DFT results

DD-PBE0 on HSE06 geometries gives Al on Hf's site next to Al on Hf's site in HfO2 in Pca21 (charge -1, spin 1/2, about C1 symmetry, nucleus: O with 1 Al at 2.03 Å, 2 Hf at 2.05 to 2.16 Å and 1 O at 2.23 Å, 2.23 Å from the atom with the most spin) (remark: this charge is never the stable one; the electron may be partly the host's own) a ¹⁷O A_iso of -60.0 MHz, an anisotropic ¹⁷O hyperfine coupling constant b (A∥ = a + 2b) of -40.2 MHz, an oxygen-17 quadrupole coupling constant (QCC) of -2.77 MHz and a net spin within the atom's Voronoi cell of 0.241 electrons.
hybrid DFT (HSE06) gives the Zn_Al-C_O complex in α-Al2O3 in R-3c, no. 167 (charge +2, spin 1/2, about C1 symmetry, nucleus: O with 4 Al at 1.84 to 1.97 Å, 2.62 Å from the atom with the most spin) a ¹⁷O A_iso of -10.9 MHz, an anisotropic ¹⁷O hyperfine coupling constant b (A∥ = a + 2b) of -4.79 MHz, an oxygen-17 quadrupole coupling constant (QCC) of 2.22 MHz, a η_EFG of 0.71, a net spin within the atom's Voronoi cell of 0.027 electrons and an integrated s spin density inside the atomic PAW sphere of 0.001 electrons.
PBEsol on HSE06 geometries predicts that a Rh_Zr center in monoclinic ZrO2 in P21/c, no. 14 (charge +2, spin 3/2, about C1 symmetry, nucleus: O with 4 Zr at 2.16 to 2.32 Å, 4.81 Å from the atom with the most spin) (remark: a lower, rearranged state exists) has a ¹⁷O A_iso of -1.30 MHz, an anisotropic ¹⁷O hyperfine coupling constant b (A∥ = a + 2b) of -1.64 MHz, an oxygen-17 quadrupole coupling constant (QCC) of -0.76 MHz and a net spin within the atom's Voronoi cell of 0.029 electrons.
r²SCAN on HSE06 geometries predicts that Ga on Si's site next to Zr on Si's site in α-quartz SiO2 in P3221 (charge 0, spin 1/2, about C1 symmetry, nucleus: O with 1 Si at 1.61 Å and 1 Ga at 1.80 Å, 2.46 Å from the atom with the most spin) (remark: HSE06, which gave the structure, may spread the hole too far; in a test radical the isotropic part was over 25% off the all-electron value) has a ¹⁷O A_iso of -37.6 MHz and an anisotropic ¹⁷O hyperfine coupling constant b (A∥ = a + 2b) of -36.0 MHz.
r²SCAN on HSE06 geometries predicts that Ca on Ga's site next to F on O's site in β-Ga2O3 in C2/m (charge +1, spin 1/2, on the O site with 3 Ga at a mean 1.91 Å and the Ga site with 6 O at a mean 2.00 Å, about C1 symmetry, nucleus: O with 3 Ga at 1.84 to 1.97 Å, 2.79 Å from the atom with the most spin) (remark: in a test radical the isotropic part was over 25% off the all-electron value) has a ¹⁷O A_iso of -19.2 MHz and an anisotropic ¹⁷O hyperfine coupling constant b (A∥ = a + 2b) of -17.2 MHz.
DD-PBE0 on HSE06 geometries gives Al on Ge's site next to N on O's site in alpha-quartz GeO2 in P3121 (charge 0, spin 1, about C1 symmetry, nucleus: O with 2 Ge at 1.74 Å, 3.05 Å from the atom with the most spin) a ¹⁷O A_iso of -3.45 MHz, an anisotropic ¹⁷O hyperfine coupling constant b (A∥ = a + 2b) of -1.04 MHz, an oxygen-17 quadrupole coupling constant (QCC) of -7.60 MHz and a net spin within the atom's Voronoi cell of 0.011 electrons.
r²SCAN on HSE06 geometries predicts that the O_i-Hf_Y complex in cubic Y2O3 in Ia-3, no. 206 (charge 0, spin 1/2, on the Y site with 6 O at a mean 2.28 Å, about C1 symmetry, nucleus: O with 1 Hf at 2.14 Å and 3 Y at 2.22 to 2.34 Å, 2.51 Å from the atom with the most spin) (remark: this charge is never the stable one; in a test radical the isotropic part was over 25% off the all-electron value) has a ¹⁷O A_iso of -4.72 MHz and an anisotropic ¹⁷O hyperfine coupling constant b (A∥ = a + 2b) of -4.35 MHz.
r²SCAN on HSE06 geometries gives the O_i-Ta_Hf complex in HfZrO4 in Pc, no. 7 (polar orthorhombic phase, Hf and Zr in alternate (001) planes, charge -2, spin 1/2, about C1 symmetry, nucleus: O with 1 Ta at 2.12 Å, 2 Zr at 2.17 to 2.21 Å and 1 Hf at 2.27 Å, 2.12 Å from the atom with the most spin) (remark: in a test radical the isotropic part was over 25% off the all-electron value) a ¹⁷O A_iso of -2.92 MHz and an anisotropic ¹⁷O hyperfine coupling constant b (A∥ = a + 2b) of -3.16 MHz.
PBEsol on HSE06 geometries predicts that the Ga_Mg-Ga_Mg complex in periclase (MgO) (charge +1, spin 1/2, about C2v symmetry, nucleus: O with 1 Ga at 2.03 Å and 5 Mg at 2.12 to 2.20 Å, 3.67 Å from the atom with the most spin, mean of 2 alike) (remark: this charge is never the stable one) has a ¹⁷O A_iso of -16.6 MHz, an anisotropic ¹⁷O hyperfine coupling constant b (A∥ = a + 2b) of -0.39 MHz, an oxygen-17 quadrupole coupling constant (QCC) of -2.50 MHz and a net spin within the atom's Voronoi cell of 0.004 electrons.
DD-PBE0 on HSE06 geometries predicts that the S_O-Cu_Zn complex in wurtzite ZnO in P63mc, no. 186 (charge +1, spin 1, about Cs symmetry, nucleus: O with 1 Cu at 1.90 Å and 3 Zn at 2.02 to 2.03 Å, 1.9 Å from the atom with the most spin) has a ¹⁷O A_iso of -25.7 MHz, an anisotropic ¹⁷O hyperfine coupling constant b (A∥ = a + 2b) of -19.2 MHz, an oxygen-17 quadrupole coupling constant (QCC) of -4.58 MHz and a net spin within the atom's Voronoi cell of 0.246 electrons.
PBEsol on HSE06 geometries predicts that La on Hf's site next to P on Si's site in HfSiO4 in I41/amd (charge -1, spin 1/2, about C1 symmetry, nucleus: O with 1 P at 1.67 Å and 2 Hf at 2.07 to 2.21 Å, 1.67 Å from the atom with the most spin) (remark: this charge is never the stable one) has a ¹⁷O A_iso of -123 MHz, an anisotropic ¹⁷O hyperfine coupling constant b (A∥ = a + 2b) of -24.2 MHz, an oxygen-17 quadrupole coupling constant (QCC) of -3.85 MHz and a net spin within the atom's Voronoi cell of 0.156 electrons.
hybrid DFT (HSE06) predicts that a Zn_La center in A-La2O3 (charge 0, spin 1/2, about Cs symmetry, nucleus: O with 1 Zn at 2.01 Å and 3 La at 2.43 to 2.53 Å, 3.11 Å from the atom with the most spin, mean of 2 alike) (remark: a lower, rearranged state exists) has a ¹⁷O A_iso of -3.43 MHz, an anisotropic ¹⁷O hyperfine coupling constant b (A∥ = a + 2b) of -4.97 MHz, an oxygen-17 quadrupole coupling constant (QCC) of -2.82 MHz, a η_EFG of 0.45, a net spin within the atom's Voronoi cell of 0.027 electrons and an integrated s spin density inside the atomic PAW sphere of 0.001 electrons.